With DFT-LDA, we obtain for MgSb$_{2}$ in Pna2$_{1}$, No. 33 a harmonic mean of the directional hole effective masses of 0.590 mₑ.
With WC, we obtain for YCuSn in P63mc (on the lattice of ZrCuSn) a DOS within ~0.2 eV of E$_{F}$ of 0.213 states/eV per atom.
Calculations on ZnBr2 in P-3m1 with PET-MAD-S 1.6+D3(BJ) (machine-learned potential) yield a lowest optical-branch frequency at the BZ center (negative for an imaginary mode) of 80.64 cm^-1.
With r²SCAN, we obtain for RbBeP in P$\bar{6}$m2, No. 187 (remark: doubtful) a harmonic mean of the directional hole effective masses of 0.447 mₑ.
Calculations on Ca$_{2}$Y$_{6}$Ga$_{3}$Si in I4mm, No. 107 with r²SCAN yield a DOS within ~0.4 eV of E$_{F}$ of 0.776 states/eV per atom.
Calculations on In$_{3}$GaP$_{2}$Sb$_{2}$ in C2, No. 5 ((100)-plane biaxial strain: +2%) with r²SCAN (remark: without LO-TO splitting) yield an ω$_{max}$(Γ) of 322 cm^-1.
With GGA-PBEsol, we obtain for YZn$_{2}$Al$_{2}$ in I4/mmm, No. 139 a heat of formation of -0.4 eV/atom.
With GGA-PBEsol, we obtain for L12 ZrPt3 in Pm-3m (+1.5% biaxial strain in the (001) plane, other dimensions held) (remark: without LO-TO splitting) an ω$_{max}$(Γ) of 163 cm^-1.
With MACE-MPA-0 (machine-learned potential), we obtain for BaNi in P6$_{3}$/mmc, No. 194 a heat of formation of 0.1 eV/atom.
With r²SCAN, we obtain for InAl$_{2}$As$_{3}$ in Imm2, No. 44 ((001)-plane biaxial strain: -2.4%) a calculated direct band gap of 1.697 eV.
With GGA-PBEsol, we obtain for Mg$_{2}$Cd$_{3}$Se$_{3}$S$_{2}$ in Cm, No. 8 a total (electronic + ionic) dielectric constant of 9.
Calculations on TaPt$_{2}$ in Cmcm, No. 63 (+0.75% [100] uniaxial strain) with MACE-MPA-0 (machine-learned potential) yield an E$_{strained}$ − E$_{unstrained}$ of 1.001 meV per atom and an axial stress under uniaxial loading (tensile positive) of 2.586 GPa.
With GGA-PBEsol, we obtain for Zr$_{4}$Si$_{4}$Se$_{3}$S in I4mm, No. 107 a V/N of 18 Å^3/atom.
Calculations on ScAgGa in P-6m2 (-0.75% uniaxial strain along [1-100]) with DFT-LDA (remark: without LO-TO splitting) yield an ω$_{max}$(Γ) of 227 cm^-1.
With vdW-DF-cx, we obtain for SrCd$_{2}$P$_{2}$ in P$\bar{3}$m1, No. 164 a V/N of 24 Å^3/atom.
Calculations on pyrite-type PtP$_{2}$ in Pa$\bar{3}$, No. 205 with GGA-PBEsol yield a heat of formation of -0.8 eV/atom.